Calculated properties

orthorhombic rubidium tin chloride RbSnCl$_3$ (010) (Amm2, #38), 19.0 Å film
functional: HSE06
remark: doubtful: it includes the strain energy of another functional's geometry
surface energy: -0.06 J/m²

monoclinic CaBiO$_2$Cl (001) (P2$_1$/m, #11), 14.9 Å film
functional: r2SCAN
surface energy: 0.74 J/m²

monoclinic palladium selenide Pd$_3$Se$_4$ (110) (C2/m, #12), 10.9 Å film
functional: HSE12s
remark: doubtful: it includes the strain energy of another functional's geometry
surface energy: 0.32 J/m²

NiAs-type TiS (11-20), 14.4 Å film
functional: HSE06
remark: doubtful: it includes the strain energy of another functional's geometry
surface energy: 1.21 J/m²

KNa2P (Fm-3m), (110) surface, 5.1 Å film
functional: PET-OMat-S (machine-learned potential)
surface energy: 0.20 J/m²

rhombohedral yttrium hafnium nitride YHfN$_2$ (11-20) (R-3m, #166), 8.2 Å film
functional: optB88-vdW
remark: doubtful: it includes the strain energy of another functional's geometry
surface energy: 2.74 J/m²

orthorhombic samarium vanadium oxide SmVO$_3$ (001) (Pnma, #62), 5.4 Å film
functional: PBEsol
surface energy: 1.22 J/m²

orthorhombic rhodium germanide Rh$_2$Ge (100) (Pnma, #62), 8.1 Å film
functional: r2SCAN
surface energy: 1.87 J/m²

trigonal Y$_3$PSe$_2$ (11-20) (P-3m1, #164), 8.0 Å film
functional: rMS-RPBEl
remark: doubtful: it includes the strain energy of another functional's geometry
surface energy: 1.03 J/m²

trigonal Ru-Ni compound Ru$_5$Ni$_3$ (11-20) (P3m1, #156), 6.6 Å film
functional: HSE06
remark: doubtful: it includes the strain energy of another functional's geometry
surface energy: 3.11 J/m²

L12 Ni$_3$Ge (111), 10.2 Å film
functional: PBEsol
surface energy: 1.95 J/m²

Zr2CoNi (P21/m), (010) surface, 8.0 Å film
functional: EAM (force field)
surface energy: 2.00 J/m²